DFT results

formula & method & remark & density [g/cm³] & Young's modulus [GPa] & mean coordination of the cations & mean bond length [Å] & formation energy [eV/atom] \\
\hline
melt-quenched amorphous Si$_{0.53}$P$_{0.21}$Zn$_{0.19}$La$_{0.07}$O$_{1.88}$ & r2SCAN+rVV10 & a learned potential made the glass & 2.991 & 60.2 & 4.16 & 1.758 & -2.71 \\